Calculated properties

When wurtzite ZnTe (space group P6₃mc, hexagonal) (-0.75% biaxial strain in the (10-10) plane) is calculated with r2SCAN+D3(BJ), the energy relative to the unstrained cell is 0.989 meV/atom and the mean in-plane stress, positive in tension is -0.757 GPa.
We ran HSE03 on triclinic SnHfSiGeO₇ (space group P1, triclinic) and found that its calculated band gap is 3.90 eV.
We ran HISS on tetragonal LiAgGa₂S₄ (space group I4̄2m, tetragonal) (+1.2% biaxial strain in the (001) plane) and found that its calculated smallest direct gap is 3.082 eV, its energy relative to the unstrained cell is 1.816 meV/atom and its mean in-plane stress, positive in tension is 1.164 GPa.
When BeSe (space group P63/mmc) is calculated with M11, the calculated smallest direct gap is 7.533 eV. In the lab, BeSe (zincblende, F-43m) shows a smallest direct gap of 5.5 eV (direct gap at zone centre).
We ran PBEsol on PdSb2 (space group Pnnm) and found that its bulk modulus is 98 GPa.
We ran PBEsol on tetragonal ordered Mg₀.₂Zn₀.₈O (space group I4̄, tetragonal) (remark: doubtful) and found that its mean electronic relative permittivity is 4.585 and its long-wavelength refractive index (mean over directions) is 2.141.
We ran r2SCAN+SOC on BaCu3 (space group R-3m) (on the lattice of BaPt3) (remark: doubtful) and found that its mean Fermi velocity is 5.762 10⁵ m/s.
We ran PBEsol on trigonal Zr₄TiVN₆ (space group P3m1, trigonal) and found that its volume is 10.8 Å³/atom.
When In4P3As (space group P3m1) (+2.4% uniaxial strain along [0001], other dimensions held) is calculated with PBEsol, the energy relative to the unstrained cell is 5.644 meV/atom and the uniaxial stress, positive in tension is 2.842 GPa.
When BaAuP (space group I41md) is calculated with PET-OMat-S (machine-learned potential), the elastic constant C44 is 26.18 GPa, the Poisson's ratio (Hill average) is 0.298, the longitudinal speed of sound in a polycrystal is 3.592 km/s, the transverse speed of sound in a polycrystal is 1.925 km/s and the elastic Debye temperature is 215.4 K.
We ran mBEEF on rhombohedral Nb₂Fe₃Sn₂ (space group R3m, rhombohedral) and found that its volume is 15.2 Å³/atom.
When orthorhombic CaLaCu (space group Cmcm, orthorhombic) is calculated with r2SCAN, the volume is 31.0 Å³/atom.